Compound	Symmetry	Functional	Result
MoTi<sub>3</sub>Hf<sub>2</sub>Si<sub>4</sub>	Pm	PET-OMat-S (machine-learned potential)	shear modulus (Hill average) 103.0 GPa; Young's modulus (Hill average) 252.2 GPa; highest zone-centre vibration of the computed cell 460.7 cm⁻¹; energy of mixing from Hf5MoSi4 and Ti5MoSi4 in the P4/m structure 37.99 meV/atom; Poisson's ratio (Hill average) 0.224; longitudinal speed of sound in a polycrystal 6.285 km/s
RaAg2SnSe4	I222	GGA-PBEsol	shear modulus (Hill average) 12.51 GPa; Young's modulus (Hill average) 33.25 GPa; Poisson's ratio (Hill average) 0.329; longitudinal speed of sound in a polycrystal 2.762 km/s; transverse speed of sound in a polycrystal 1.393 km/s; elastic Debye temperature 152.7 K